First-principles data

| crystal | space group | system | method | remark | result |
|---|---|---|---|---|---|
| Sc3Ir3Ge2Si | P31m | Cu substituting for Ir, 1 in 9 | HSE03+SOC | - | density of states within about 0.4 eV of the Fermi energy 0.299 states/eV per atom |
| Ca3Ni7Si2 | C2/m | Y substituting for Ca (16-fold site), 1 in 9 | BEEF-vdW | - | density of states within about 0.4 eV of the Fermi energy 0.553 states/eV per atom |
| CuLuO$_3$(100) | Pnma | film thickness 9.1 Å | HSE06 | - | mean NN distance 1.892 Å; vertical distance between the film's topmost and bottommost nuclei 7.896 Å; minimum distance between any two atoms 1.798 Å |
| Au4FBr3 | Cmm2 | neutral F vacancy, 32-atom cell, from the pure elements | HSE06+D3(BJ) | doubtful: it includes the strain energy of another functional's geometry | defect formation enthalpy ΔH$_f$ 3.0 eV |
| Mo$_6$Ti(100) | Fmmm | film thickness 6.3 Å | r²SCAN+SOC | - | WF 3.8 eV |
| V5Al2C3 | R-3m | neutral Al vacancy, 40-atom cell | PBEsol | - | density of states within about 0.4 eV of the Fermi energy 0.568 states/eV per atom |
| beta-WP$_2$(100) | - | film thickness 9.5 Å | HISS | - | WF 5.0 eV |
| ZnRh$_2$Y$_2$(010) | Immm | film thickness 5.8 Å | HSE03 | doubtful: it includes the strain energy of another functional's geometry | surface energy per unit area 1.4 J/m2 |